Computed values

When Ti2VCu (P42/mmc) is calculated with PBEsol, the softest optical mode frequency at q = 0 (negative if unstable) is 150.3 cm⁻¹.